Relaxed structures from a DFT study of the ligand transfer F* + SnCl2 → Cl* + SnFCl, which hands Cl to a top Si atom (originally bonded to 3 O and 1 F) on α-cristobalite SiO2(101) with 4.9 F per nm²

They can include metastable forms and reference structures, such as a clean host or a free molecule. Learned potentials proposed many of the starting structures, and made any amorphous part.

A slab (Cl2F8H8O56Si32Sn), relaxed in r2SCAN+rVV10 with the first 40 atoms held:
107
Lattice="12.8567 0 0 -2.0524 12.6918 0 0 0 25" pbc="T T F"
H 7.08 2.814 6
H 3.353 5.987 6
H -0.375 9.16 6
H 8.755 12.333 6
H 1.73 0.184 6.474
H 10.859 3.357 6.474
H 7.132 6.53 6.474
H 3.405 9.703 6.474
O 5.86 1.102 7.332
O 2.133 4.275 7.332
O 11.262 7.448 7.332
O 7.535 10.621 7.332
Si 6.589 2.542 7.355
Si 2.862 5.715 7.355
Si -0.866 8.888 7.355
Si 8.264 12.061 7.355
Si 2.254 0.295 7.843
O 9.267 0.518 7.774
Si 11.383 3.467 7.843
O 5.539 3.691 7.774
Si 7.656 6.64 7.843
O 1.812 6.864 7.774
Si 3.929 9.813 7.843
O 10.941 10.037 7.774
O 0 2.816 7.898
O 9.129 5.989 7.898
O 5.402 9.162 7.898
O 1.675 12.335 7.898
Si 5.232 0.017 8.345
O 2.383 1.84 8.29
Si 1.505 3.19 8.345
O 11.512 5.013 8.29
Si 10.634 6.363 8.345
O 7.785 8.186 8.29
Si 6.907 9.536 8.345
O 4.058 11.358 8.29
O 7.806 2.577 8.414
O 4.078 5.75 8.414
O 0.351 8.923 8.414
O 9.481 12.096 8.414
Si 9.104 1.719 8.844
Si 5.376 4.892 8.846
Si 1.65 8.065 8.844
Si 10.779 11.238 8.845
O 10.408 2.674 8.866
O 6.681 5.846 8.865
O 2.953 9.021 8.865
O -0.775 12.193 8.866
O 5.257 0.65 9.832
O 1.541 3.818 9.833
O 10.669 6.984 9.839
O 6.932 10.157 9.837
O 8.902 1.122 10.328
O 5.171 4.3 10.331
O 1.449 7.474 10.329
O 10.576 10.646 10.331
Si 4.692 0.367 11.317
O 0.205 2.106 11.286
Si 0.971 3.529 11.312
O 9.338 5.278 11.297
Si 10.09 6.707 11.319
O 5.637 8.439 11.323
Si 6.373 9.877 11.325
O 1.897 11.624 11.294
O 3.64 1.514 11.736
O -0.067 4.697 11.721
O 9.06 7.877 11.725
O 5.33 11.039 11.731
Si 9.497 1.276 11.823
Si 5.77 4.441 11.828
Si 2.055 7.636 11.822
Si -1.678 10.798 11.824
O 10.966 0.612 11.91
O 7.242 3.782 11.897
O 3.518 6.968 11.897
O -0.209 10.137 11.899
O 9.649 2.832 12.233
O 2.2 9.188 12.235
O -1.536 12.354 12.238
Si 12.478 0.995 12.296
Si 8.75 4.163 12.301
O 5.909 5.991 12.257
Si 5.025 7.333 12.328
Si 1.302 10.519 12.303
O 5.902 0.394 12.384
O 2.161 3.543 12.396
O 11.285 6.714 12.408
O 7.587 9.924 12.388
O 8.505 0.508 12.83
Si 3.484 2.718 12.805
O 4.795 3.64 12.82
Si -0.231 5.909 12.768
O 1.035 6.883 12.814
Si 8.894 9.077 12.795
O 10.192 10.026 12.832
Si 5.159 12.244 12.794
F 12.54 1.591 13.754
F 8.811 4.737 13.763
F 5.078 7.922 13.78
F 1.346 11.104 13.76
F 3.272 2.112 14.237
F -0.393 5.286 14.219
F 8.696 8.479 14.228
F 4.959 11.659 14.232
Cl 3.039 5.41 15.108
Sn 1.231 4.233 16.176
Cl 0.475 6.042 17.506

A slab (Cl2F8H8O56Si32Sn), relaxed in r2SCAN+rVV10 with the first 40 atoms held:
107
Lattice="12.8567 0 0 -2.0524 12.6918 0 0 0 25" pbc="T T F"
H 7.08 2.814 6
H 3.353 5.987 6
H -0.375 9.16 6
H 8.755 12.333 6
H 1.73 0.184 6.474
H 10.859 3.357 6.474
H 7.132 6.53 6.474
H 3.405 9.703 6.474
O 5.86 1.102 7.332
O 2.133 4.275 7.332
O 11.262 7.448 7.332
O 7.535 10.621 7.332
Si 6.589 2.542 7.355
Si 2.862 5.715 7.355
Si -0.866 8.888 7.355
Si 8.264 12.061 7.355
Si 2.254 0.295 7.843
O 9.267 0.518 7.774
Si 11.383 3.467 7.843
O 5.539 3.691 7.774
Si 7.656 6.64 7.843
O 1.812 6.864 7.774
Si 3.929 9.813 7.843
O 10.941 10.037 7.774
O 0 2.816 7.898
O 9.129 5.989 7.898
O 5.402 9.162 7.898
O 1.675 12.335 7.898
Si 5.232 0.017 8.345
O 2.383 1.84 8.29
Si 1.505 3.19 8.345
O 11.512 5.013 8.29
Si 10.634 6.363 8.345
O 7.785 8.186 8.29
Si 6.907 9.536 8.345
O 4.058 11.358 8.29
O 7.806 2.577 8.414
O 4.078 5.75 8.414
O 0.351 8.923 8.414
O 9.481 12.096 8.414
Si 9.104 1.718 8.848
Si 5.379 4.895 8.84
Si 1.649 8.064 8.847
Si 10.778 11.237 8.844
O 10.408 2.673 8.865
O 6.681 5.849 8.864
O 2.952 9.02 8.865
O -0.775 12.193 8.866
O 5.251 0.646 9.836
O 1.537 3.808 9.84
O 10.665 6.99 9.834
O 6.933 10.16 9.836
O 8.902 1.127 10.334
O 5.181 4.3 10.321
O 1.451 7.47 10.333
O 10.573 10.638 10.327
Si 4.699 0.327 11.317
O 0.214 2.082 11.288
Si 0.96 3.514 11.318
O 9.387 5.251 11.304
Si 10.11 6.695 11.321
O 5.641 8.427 11.304
Si 6.374 9.867 11.322
O 1.913 11.579 11.277
O -0.076 4.672 11.739
O 9.059 7.844 11.741
O 5.326 11.018 11.74
Si 9.497 1.263 11.833
O 3.624 1.452 11.76
Si 5.796 4.442 11.809
Si 2.057 7.603 11.829
Si -1.679 10.78 11.819
O 10.967 0.597 11.905
O 7.265 3.788 11.874
O 3.528 6.949 11.895
O -0.209 10.118 11.89
O -1.535 12.333 12.24
Si 12.478 0.975 12.299
O 9.648 2.811 12.267
Si 8.767 4.156 12.315
O 5.925 5.988 12.252
Si 5.036 7.324 12.315
O 2.188 9.153 12.264
Si 1.302 10.491 12.296
O 5.899 0.362 12.387
O 2.162 3.518 12.401
O 11.324 6.739 12.384
O 7.589 9.901 12.384
O 8.515 0.471 12.828
Si 3.498 2.706 12.76
O 4.792 3.633 12.766
Si -0.234 5.883 12.798
O 1.072 6.817 12.829
Si 8.894 9.055 12.797
O 10.194 10.002 12.827
Si 5.161 12.223 12.808
F 1.342 11.105 13.745
F 12.547 1.562 13.757
F 8.815 4.764 13.761
F 5.082 7.924 13.766
F -0.445 5.296 14.235
F 8.695 8.477 14.239
F 4.959 11.62 14.239
F 3.348 2.156 14.251
Cl 6.725 2.346 15.156
Cl 4.416 5.075 15.663
Sn 4.74 2.831 16.412

A slab (Cl2F8H8O56Si32Sn), relaxed in r2SCAN+rVV10 with the first 40 atoms held:
107
Lattice="12.8567 0 0 -2.0524 12.6918 0 0 0 25" pbc="T T F"
H 7.08 2.814 6
H 3.353 5.987 6
H -0.375 9.16 6
H 8.755 12.333 6
H 1.73 0.184 6.474
H 10.859 3.357 6.474
H 7.132 6.53 6.474
H 3.405 9.703 6.474
O 5.86 1.102 7.332
O 2.133 4.275 7.332
O 11.262 7.448 7.332
O 7.535 10.621 7.332
Si 6.589 2.542 7.355
Si 2.862 5.715 7.355
Si -0.866 8.888 7.355
Si 8.264 12.061 7.355
Si 2.254 0.295 7.843
O 9.267 0.518 7.774
Si 11.383 3.467 7.843
O 5.539 3.691 7.774
Si 7.656 6.64 7.843
O 1.812 6.864 7.774
Si 3.929 9.813 7.843
O 10.941 10.037 7.774
O 0 2.816 7.898
O 9.129 5.989 7.898
O 5.402 9.162 7.898
O 1.675 12.335 7.898
Si 5.232 0.017 8.345
O 2.383 1.84 8.29
Si 1.505 3.19 8.345
O 11.512 5.013 8.29
Si 10.634 6.363 8.345
O 7.785 8.186 8.29
Si 6.907 9.536 8.345
O 4.058 11.358 8.29
O 7.806 2.577 8.414
O 4.078 5.75 8.414
O 0.351 8.923 8.414
O 9.481 12.096 8.414
Si 9.104 1.719 8.845
Si 5.377 4.893 8.843
Si 1.649 8.064 8.847
Si 10.779 11.237 8.845
O 10.408 2.673 8.866
O 6.682 5.846 8.866
O 2.953 9.02 8.864
O -0.775 12.193 8.865
O 5.258 0.649 9.834
O 1.529 3.817 9.834
O 10.669 6.994 9.832
O 6.937 10.16 9.835
O 8.899 1.121 10.328
O 5.176 4.301 10.329
O 1.453 7.471 10.333
O 10.579 10.638 10.328
Si 4.714 0.336 11.32
O 0.243 2.092 11.312
Si 0.981 3.529 11.324
O 9.409 5.259 11.312
Si 10.13 6.705 11.324
O 5.671 8.412 11.306
Si 6.392 9.858 11.324
O 1.931 11.589 11.286
O 9.072 7.848 11.743
O 5.337 11.003 11.749
Si 9.517 1.257 11.816
O 3.647 1.463 11.769
Si 5.808 4.434 11.812
O -0.054 4.681 11.763
Si 2.068 7.61 11.825
Si -1.664 10.782 11.818
O 10.986 0.594 11.871
O 7.283 3.787 11.853
O 3.54 6.956 11.877
O -0.193 10.123 11.881
O 9.666 2.806 12.246
O -1.519 12.336 12.236
Si 12.49 0.975 12.3
Si 8.787 4.15 12.298
O 5.926 5.975 12.27
Si 5.044 7.32 12.316
O 2.21 9.163 12.251
Si 1.316 10.494 12.296
O 5.927 0.375 12.381
O 2.214 3.551 12.368
O 11.344 6.751 12.381
O 7.608 9.907 12.383
O 8.534 0.474 12.822
Si 3.519 2.717 12.77
O 4.856 3.595 12.803
Si -0.215 5.898 12.816
O 1.082 6.842 12.832
Si 8.912 9.06 12.799
O 10.213 10.005 12.829
Si 5.182 12.22 12.796
F 1.353 11.098 13.748
F 12.516 1.542 13.764
F 8.802 4.719 13.763
F 5.091 7.933 13.761
F 3.327 2.155 14.249
F 8.708 8.482 14.24
F 4.975 11.657 14.243
F -0.447 5.33 14.254
Cl 3.207 5.375 15.118
Cl 0.917 3.027 16.531
Sn 3.244 3.452 16.564

A slab (Cl2F8H8O56Si32Sn), relaxed in r2SCAN+rVV10 with the first 40 atoms held:
107
Lattice="12.8567 0 0 -2.0524 12.6918 0 0 0 25" pbc="T T F"
H 7.08 2.814 6
H 3.353 5.987 6
H -0.375 9.16 6
H 8.755 12.333 6
H 1.73 0.184 6.474
H 10.859 3.357 6.474
H 7.132 6.53 6.474
H 3.405 9.703 6.474
O 5.86 1.102 7.332
O 2.133 4.275 7.332
O 11.262 7.448 7.332
O 7.535 10.621 7.332
Si 6.589 2.542 7.355
Si 2.862 5.715 7.355
Si -0.866 8.888 7.355
Si 8.264 12.061 7.355
Si 2.254 0.295 7.843
O 9.267 0.518 7.774
Si 11.383 3.467 7.843
O 5.539 3.691 7.774
Si 7.656 6.64 7.843
O 1.812 6.864 7.774
Si 3.929 9.813 7.843
O 10.941 10.037 7.774
O 0 2.816 7.898
O 9.129 5.989 7.898
O 5.402 9.162 7.898
O 1.675 12.335 7.898
Si 5.232 0.017 8.345
O 2.383 1.84 8.29
Si 1.505 3.19 8.345
O 11.512 5.013 8.29
Si 10.634 6.363 8.345
O 7.785 8.186 8.29
Si 6.907 9.536 8.345
O 4.058 11.358 8.29
O 7.806 2.577 8.414
O 4.078 5.75 8.414
O 0.351 8.923 8.414
O 9.481 12.096 8.414
Si 9.104 1.719 8.845
Si 5.376 4.892 8.846
Si 1.65 8.065 8.846
Si 10.778 11.237 8.844
O 10.408 2.674 8.865
O 6.681 5.846 8.865
O 2.953 9.021 8.864
O -0.775 12.193 8.866
O 5.255 0.65 9.834
O 1.529 3.825 9.83
O 10.672 6.988 9.836
O 6.935 10.156 9.837
O 8.909 1.121 10.33
O 5.174 4.301 10.332
O 1.449 7.473 10.33
O 10.574 10.642 10.328
Si 4.705 0.341 11.319
O 0.227 2.096 11.289
Si 0.968 3.532 11.311
O 9.37 5.267 11.298
Si 10.11 6.703 11.322
O 5.654 8.422 11.316
Si 6.382 9.863 11.326
O 1.918 11.596 11.285
O -0.07 4.682 11.748
O 9.067 7.861 11.733
O 5.335 11.019 11.739
Si 9.508 1.269 11.826
O 3.638 1.471 11.762
Si 5.788 4.436 11.824
Si 2.056 7.617 11.824
Si -1.671 10.787 11.818
O 10.979 0.609 11.911
O 7.262 3.785 11.88
O 3.525 6.958 11.882
O -0.202 10.125 11.884
O 9.656 2.821 12.244
O 2.202 9.169 12.249
O -1.524 12.342 12.235
Si 12.494 0.985 12.296
Si 8.767 4.16 12.301
O 5.91 5.98 12.271
Si 5.029 7.324 12.324
Si 1.308 10.501 12.297
O 5.915 0.377 12.384
O 2.189 3.551 12.365
O 11.309 6.725 12.401
O 7.597 9.912 12.386
O 8.519 0.49 12.826
Si 3.498 2.718 12.773
O 4.825 3.605 12.811
Si -0.228 5.895 12.805
O 1.052 6.857 12.82
Si 8.903 9.065 12.797
O 10.202 10.014 12.83
Si 5.172 12.227 12.798
F 1.342 11.104 13.749
F 12.571 1.574 13.756
F 8.811 4.74 13.761
F 5.071 7.93 13.77
F 3.244 2.155 14.238
F -0.418 5.301 14.245
F 8.706 8.478 14.235
F 4.972 11.647 14.237
Cl 3.135 5.427 15.082
Sn 2.181 3.578 16.291
Cl 4.156 2.961 17.448
